Computed values

Ti3GeC2 MAX phase by linear response in PBEsol → electron-phonon mass enhancement parameter λ 0.24
CsVTeO6 (#46) by r2SCAN → high-frequency relative permittivity 4.60, lowest optical phonon frequency 56 cm^-1, ω_max(Γ) with LO–TO splitting 1002 cm^-1, maximum refractive index n over all polarization directions 2.21, maximum principal value of the vanadium Born effective charge tensor 7.71 e